{"formula": "MgAg8", "sg": "I4/mmm", "xc": "DFT (r2SCAN)", "maximum ρλ over the transport axes [×10⁻¹⁶ Ω m²]": 10.5}
{"formula": "Ba2TmCu3O7", "sg": "Pmmm", "xc": "DFT (r2SCAN)", "maximum ρλ over the transport axes [×10⁻¹⁶ Ω m²]": 318}